WC gives Ru3Ti2Al in P-3m1 (remark: doubtful: it includes the strain energy of another functional's geometry) an energy of mixing from RuAl and RuTi in the Pm-3m structure of -65.85 meV/atom. WC predicts that HfZr2TiS4O4 in C2 has a formation energy of -2.3 eV per atom. DFT-PBE predicts that ordered ZnS0.5Se0.5 in P3m1 has a lattice constant a of 3.949 Å and a lattice constant c of 12.94 Å. HSEsol gives a (001) film of BaAgO2 (about 9 Å thick (on the ordered crystal's own axes), with Mg for the outermost Ba) a theoretical smallest direct gap of 1.891 eV. PET-OMat-S (machine-learned potential) gives Hf2ZrS2Se2Te2 in C2 (remark: doubtful: it includes the strain energy of another functional's geometry) an energy of mixing from Hf3S2Se2Te2 and Zr3S2Se2Te2 in the C2 structure of -0.345 meV/atom. DFT-PBE gives a (110)-oriented surface of ordered Sc0.6Ga0.4N in I4/mmm (6.6-Å-thick slab) (remark: doubtful: it includes the strain energy of another functional's geometry) a surface energy of 1.0 J/m². DFT-PBE gives In-site Ti (TiIn) in ordered In0.4Al0.6N in R-3m (1 in every 8 substituted) a theoretical widest gap near the Fermi level of 1.816 eV and a theoretical gap between filled and empty levels of 0.000 eV. DFT-PBEsol gives B-site C (CB) (site 1 of 3) in hP12-WB2 (1 in every 32 substituted) a density of states within about 0.4 eV of the Fermi level of 0.283 states/eV per atom. DFT-PBEsol predicts that Sn3Ge3N8 in R-3m has a lattice constant a of 6.120 Å and a lattice constant c of 14.96 Å. DFT-PBE predicts that HfMoCN in P3m1 has a density of states within about 0.2 eV of the Fermi level of 0.354 states/eV per atom and a mean Fermi velocity of 3.584 10⁵ m/s. HSE06@PBE predicts that BaSrHfZrO6 in Cm has a theoretical band gap of 5.5 eV. DFT-PBEsol predicts that Ag-site Li (LiAg) (next to 4 Ag and 8 In) in Ag3In2Sn in P4/mmm (x_Li = 16.7%) has a density of states within about 0.4 eV of the Fermi level of 0.322 states/eV per atom. DFT-PBE predicts that Te substituting for P in YAlPAs in Pmm2 (1 in 8) (remark: doubtful: it includes the strain energy of another functional's geometry) has a substitution energy of 0.1 eV. MACE-MPA-0 (machine-learned potential) gives a neutral Ge monovacancy (VGe) in Mg2SnGeO6 in R3 (40-atom supercell, elemental reference states) a formation energy of 10.6 eV. DFT-PBE predicts that Cs2TiCl3Br3 in R3m (remark: doubtful: it includes the strain energy of another functional's geometry) has a formation energy of -1.8 eV per atom. MACE-MPA-0 (machine-learned potential) predicts that CrMoN2 in P-3m1 has a volume of 9 Å³ per atom.